First-principles data

Formula & Symmetry & System & Theory & E$_{surf}$ [J m⁻²] \\
\hline
BaBi$_{2}$Se$_{4}$ (barium bismuth selenide) & Cmcm & (130) face, outermost layer BaSe, subsurface 2 Se & r2SCAN+rVV10 & 0.42 \\
Mn2Co4GaSi & R-3m & (10-11) surface, ending in half a plane of Ga over Co & r²SCAN & 2.49 \\
Mo$_{2}$CoB$_{2}$ (molybdenum cobalt boride) & Immm & (112) face, outermost layer B, subsurface Mo & r²SCAN & 3.18 \\
Ca$_{3}$AlN$_{3}$ (calcium aluminum nitride) & P2$_{1}$/c & (100) face, outermost layer Ca, subsurface Ca and N & r²SCAN & 1.05 \\
TaGe2 & P6222 & (0001) surface, ending in TaGe2 over TaGe2 & r²SCAN & 1.86 \\
intermetallic SrCa$_{3}$Cu(10-1) surface & P2$_{1}$/m & outermost layer Ca, subsurface Ca and Sr & r²SCAN & 0.38 \\
intermetallic Mg$_{13}$Co(100) surface & C2/m & outermost layer Mg, subsurface 2 Mg & r²SCAN & 0.76 \\
CsTbS$_{2}$ (cesium terbium sulfide) & R-3m & (10-11) face, outermost layer a half layer of Cs, subsurface S & r2SCAN+rVV10 & 0.62 \\